DFT results

Task: estimate the r2SCAN result for ordered Hf0.5Zr0.5Zn3 (P-6m2, #187).
Answer: width of the hyperbolic region 0.00 eV and average interband ε₂ between 800 and 2500 nm 31

Q: What does r2SCAN give for CaRh4Zn8 (I4/mmm)?
A: The width of the hyperbolic region is 0.00 eV and the average interband ε₂ between 800 and 2500 nm is 23.

Task: estimate the r2SCAN result for Y2Zn3Al (Cm).
Answer: width of the hyperbolic region 0.00 eV and average interband ε₂ between 800 and 2500 nm 36

Task: estimate the r2SCAN result for PtB (P-1).
Answer: width of the hyperbolic region 0.21 eV and average interband ε₂ between 800 and 2500 nm 3.6

Task: estimate the r2SCAN result for LaAu2InAl (P4/nmm, #129).
Answer: width of the hyperbolic region 0.00 eV and average interband ε₂ between 800 and 2500 nm 26

Task: estimate the r2SCAN result for Ni5GaAs2 (Immm, #71).
Answer: width of the hyperbolic region 0.00 eV and average interband ε₂ between 800 and 2500 nm 44

Q: What does r2SCAN+rVV10 give for CaLa2YSe4 (P2/m)?
A: The width of the hyperbolic region is 0.00 eV and the average interband ε₂ between 800 and 2500 nm is 7.5.

Task: estimate the r2SCAN+rVV10 result for La4ZnTe3 (Cmmm, #65).
Answer: width of the hyperbolic region 0.00 eV and average interband ε₂ between 800 and 2500 nm 24